Calculated properties

[r2SCAN+rVV10 shifted to the HSE06 gap] C8H6N2O5W in P-1: long-wavelength index of refraction = 2.02, ε_inf = 4.09, index of refraction at 589 nm = 2.16, long-wavelength Δn = 0.248, optical anisotropy Δn (589 nm) = 0.335, Abbe number Vd = 9.6
[r2SCAN+U] Rb4U3O10 in Cmmm: calculated smallest valence-to-conduction band separation at the same k-point = 1.43 eV, calculated E_gap with SO coupling = 1.13 eV